Computed values

crystal; case; functional; remark; initial-state O 1s core-level shift (CLS) from the mean O binding energy in the defect-free film [eV]; O 1s binding energy shift in the initial-state approximation, relative to the same atom without the defect [eV]
gallium zinc oxide (amorphous, 1 Ga per 5 Zn); "O atom (bonded to 1 Ga and 3 Zn; 3.57 Å from the defect) at an O vacancy holding one H (charge -1; as H on metal; the missing O was bonded to 2 Ga and 1 Zn; nearest metals Ga at 1.6 Å, Zn at 2.0 Å, Ga at 2.9 Å, Zn at 3.0 Å and Zn at 3.3 Å)"; r2SCAN; "not checked against measurements; a learned potential made the glass; metals trap two of the electrons, and in HSE06 such forms are almost never as stable as charge +1; without the cell's charged background, about 0.2 eV higher per unit of positive charge; with the core hole its sign may differ"; 0.20; 0.11